Task: estimate the r2SCAN+rVV10+SOC result for the (101) surface of CaNi4Sn2 (I4/mcm) (10.9 Å film).
Answer: DOS near E_F (about ±0.2 eV) 0.669 states/eV per atom

Task: estimate the TASK result for the (101) surface of Mg2GeSe4 (I-42m) (5.2 Å film).
Answer: electron affinity χ 3.45 eV

Task: estimate the vdW-DF3-opt2 result for the (10-10) surface of La3IrNi2Zn3 (P-62m) (18.5 Å film) (remark: doubtful: it includes the strain energy of another functional's geometry).
Answer: specific surface energy 1.27 J m⁻²

Task: estimate the optB88-vdW result for the GaCu4Te5 (11-20) surface (#160) (8.3 Å thick film) (remark: doubtful: it includes the strain energy of another functional's geometry).
Answer: specific surface energy 0.44 J m⁻²